{"formula": "monoclinic Sc2GeSiO7", "sg": "Cm, No. 8", "xc": "DFT (LDA)", "E_f [eV per atom]": -3.19}
{"formula": "hexagonal WReS2Se2", "sg": "P-6m2, No. 187", "xc": "PBE+D3(BJ)", "E_f [eV per atom]": -0.46}
{"formula": "Al3GaAs4", "sg": "P3m1", "xc": "PBE+rVV10L", "remark": "doubtful: it includes the strain energy of another functional's geometry", "E_f [eV per atom]": -0.41}
{"formula": "SnGeBi4Te8", "case": "sheet", "xc": "PET-OMAD-S (machine-learned potential)", "E_f [eV per atom]": -0.20}
{"formula": "cubic LuFeTe3", "sg": "Pm-3m, No. 221", "xc": "PET-OMat-S (machine-learned potential)", "E_f [eV per atom]": -0.01}
{"formula": "rhombohedral HfSiC2", "sg": "R3m, No. 160", "xc": "DFT-PBEsol", "E_f [eV per atom]": -0.01}
{"formula": "cubic CsPbBr3", "sg": "Pm-3m, No. 221", "xc": "vdW-DF-C09", "remark": "doubtful: it includes the strain energy of another functional's geometry", "E_f [eV per atom]": -1.66}
{"formula": "trigonal Ga5InAs6", "sg": "P3m1, No. 156", "xc": "DFT-PBEsol", "E_f [eV per atom]": -0.28}